Calculated properties

Si (Fd-3m), in biaxial tension in (100), equal strains in the plane, free along its normal; DFT-r2SCAN (remark: not checked against measurements); theoretical biaxial strength at the first true-stress peak: 17.0 GPa; nominal equibiaxial strain at the stress maximum: 18 %; σ_ideal/M_biaxial: 0.092